{"formula": "clean (111) surface of copper", "case": "reaction [C4H9S]* + Ru(C6H6)(chd) → [C4H9S]Ru(C6H6)* + chd (Ru(C6H6)(chd) = (benzene)(1,3-cyclohexadiene)ruthenium) at a full inhibitor layer of butanethiol (bound by BuSH → C4H9S* + ½ H2; 6.1 per nm²), 1.48 nm² supercell, gas pressure 10 Pa", "xc": "transition-state theory on optB88-vdW//r2SCAN+rVV10", "remark": "not checked against measurements; from a constrained structure, not a true saddle; the final products' energy is unknown; with estimated vibrations", "lg(r_net / s⁻¹) per site, competing pathways excluded, T = 150 °C": -88.6, "lg(r_net / s⁻¹) per site, competing pathways excluded, T = 250 °C": -71.8, "lg(r_net / s⁻¹) per site, competing pathways excluded, T = 350 °C": -60.4}
{"formula": "clean (0001) surface of ruthenium", "case": "reaction Hf(NMe2)4 → C8H23HfN4* + H* (by C-H scission; Hf(NMe2)4 = tetrakis(dimethylamido)hafnium) at a full inhibitor layer of CF3C2H4SH (bound by CF3C2H4SH → C3H4SF3* + ½ H2; 5.7 per nm²), less one molecule per cell,, lateral cell area: 1.57 nm²", "xc": "r2SCAN+rVV10", "remark": "an unconfirmed saddle; the reference layer relaxed to a lower form", "transition-state Bader charge of the reacting Ru atom [e]": 0.01, "transition-state Bader charge of the reacting C atom [e]": 0.59, "transition-state Bader charge of the reacting H atom [e]": -0.20}
{"formula": "clean TiN(100) surface", "case": "Mo(CO)6 adsorbed on a full inhibitor layer of N,N-dimethylaniline (bound by PhNMe2 → C8H10N* + ½ H2; 2.2 per nm²), less one molecule per cell,, lateral cell area: 1.78 nm²", "xc": "optB88-vdW//r2SCAN+rVV10", "remark": "not checked against measurements; its electronic state is in doubt", "energy change on adsorption of the intact molecule (negative if bound) [eV]": -1.54}
{"formula": "amorphous HfO2 with 6.7 OH/nm²", "case": "HfCl4 adsorbed on a full inhibitor layer of methanethiol (bound by MeSH + OH* → CH3S* + H2O; 3.3 per nm²), lateral cell area: 1.19 nm²", "xc": "HSE06-D3(BJ)//r2SCAN+rVV10", "remark": "not checked against measurements; includes a rearrangement of the surface; one patch of a glass that a learned potential made", "energy change on adsorption of the intact molecule (negative if bound) [eV]": -1.78}
{"formula": "bare W(110)", "case": "reaction Ta(NMe2)5 → Ta(NMe2)4* + NMe2* (Ta(NMe2)5 = pentakis(dimethylamido)tantalum) at a full inhibitor layer of butanethiol (bound by BuSH → C4H9S* + ½ H2; 6.1 per nm²), less one molecule per cell,, 1.48 nm² cell, gas at 10 Pa", "xc": "transition-state theory on optB88-vdW//r2SCAN+rVV10", "remark": "not checked against measurements; from a constrained structure, not a true saddle; the final products' energy is unknown; the inhibitors move aside, over an unknown barrier; the reference layer relaxed to a lower form; with estimated vibrations", "lg(r_net / s⁻¹) per site, competing pathways excluded, T = 150 °C": -92.3, "lg(r_net / s⁻¹) per site, competing pathways excluded, T = 250 °C": -75.8, "lg(r_net / s⁻¹) per site, competing pathways excluded, T = 350 °C": -64.7}
{"formula": "amorphous SiO2 with 4.1 OH/nm²", "case": "reaction O-H* + Si(NCO)4 → O-Si(NCO)3* + HNCO at a full inhibitor layer of (dimethylamino)trimethylsilane (bound by SiMe3(NMe2) + H* → SiC3H9* + C2H7N; 2.8 per nm²), less one molecule per cell,, 1.45 nm² supercell, gas pressure 10 Pa", "xc": "transition-state theory on ωB97M-V//r2SCAN+rVV10", "remark": "not checked against measurements; one patch of a glass that a learned potential made; the slab has a lower form; with estimated vibrations", "lg(r_net / s⁻¹) per site, competing pathways excluded, T = 150 °C": -11.6, "lg(r_net / s⁻¹) per site, competing pathways excluded, T = 250 °C": -9.9, "lg(r_net / s⁻¹) per site, competing pathways excluded, T = 350 °C": -8.7}
{"formula": "native oxide of molybdenum, modeled as amorphous MoO3 with 4.1 OH per nm²", "case": "H2O adsorbed on a full inhibitor layer of butylphosphonic acid (bound by BuPO3H2 + OH* → PC4H10O3* + H2O; 3.4 per nm²), lateral cell area: 1.46 nm²", "xc": "rev-vdW-DF2//r2SCAN+rVV10", "remark": "r2SCAN+rVV10 missed its lab check on layers' densities and losses; one patch of a glass that a learned potential made", "energy change on adsorption of the intact molecule (negative if bound) [eV]": -0.42}
{"formula": "clean (110) surface of molybdenum", "case": "reaction Ru(tmm)(CO)3 → C7H5O3Ru* + H* (by C-H scission; Ru(tmm)(CO)3 = tricarbonyl(trimethylenemethane)ruthenium) at a full inhibitor layer of acetic acid (bound by AcOH → C2H3O* + O* + ½ H2; 3.9 per nm²), less one molecule per cell,, 1.54 nm² supercell, gas pressure 10 Pa", "xc": "transition-state theory on r2SCAN+rVV10", "remark": "not checked against measurements; assumes that the H is carried off; no path to this product was searched; with estimated vibrations", "lg(r_net / s⁻¹) per site, competing pathways excluded, T = 150 °C": -3.6, "lg(r_net / s⁻¹) per site, competing pathways excluded, T = 250 °C": -3.5, "lg(r_net / s⁻¹) per site, competing pathways excluded, T = 350 °C": -3.4}
{"formula": "bare NiSi(010), in the setting Pnma, whose b is the shortest axis versus methylated amorphous SiO2 (a model of SiOCH), with 2.8 Si-CH3 and 1.4 OH per nm²", "case": "initial uptake of tricarbonyl(2,3-dimethylbutadiene)ruthenium with no inhibitor, precursor at 10 Pa", "xc": "transition-state theory on optB88-vdW//r2SCAN+rVV10 (no better than guessing on published processes)", "remark": "r2SCAN+rVV10 missed its lab check on sticking probabilities; first steps on ideal surfaces, not a film's selectivity; one patch of a glass that a learned potential made; the limits are for a further step that takes 1 s or no time; the slab has a lower form; the slab may have a lower form; this approach missed its lab check on selectivity; uptake on SiOCH may be too low", "lower end of the estimated range of log10 of the NiSi(010) versus SiOCH uptake-rate ratio at 250 °C": 9.4, "lower end of the estimated range of log10 of the NiSi(010) versus SiOCH uptake-rate ratio at 350 °C": 6.8, "upper limit of log10 of the uptake rate on NiSi(010) over that on SiOCH at 250 °C": 11.2, "upper limit of log10 of the uptake rate on NiSi(010) over that on SiOCH at 350 °C": 11.7}
{"formula": "adsorbate-free amorphous Al2O3", "case": "reaction Ru(dmbd)(CO)3 → RuC9H10O3* (in which its C bonds to the surface's O; Ru(dmbd)(CO)3 = tricarbonyl(2,3-dimethylbutadiene)ruthenium), lateral cell area: 1.11 nm²", "xc": "rev-vdW-DF2//r2SCAN+rVV10", "remark": "r2SCAN+rVV10 missed its lab check on barriers; one patch of a glass that a learned potential made", "barrier height measured from the adsorbed state [eV]": 0.47, "TS energy relative to separated reactants [eV]": -0.58}
{"formula": "wurtzite CoO(0001) with 5.7 bridging OH per nm² (a model of native cobalt oxide)", "case": "H2O adsorbed on a full inhibitor layer of ethanol (bound by EtOH + OH* → C2H5O* + H2O; 5.7 per nm²), lateral cell area: 1.40 nm²", "xc": "r2SCAN+rVV10", "remark": "includes a rearrangement of the surface; the reference surface relaxed to a lower form", "minimum O(molecule)–Co(surface) distance [angstrom]": 2.00, "minimum H(molecule)–O(surface) distance [angstrom]": 1.46, "maximum O-H bond strain in the molecule on adsorption [%]": 8, "Q_Bader(adsorbate) [e]": -0.01}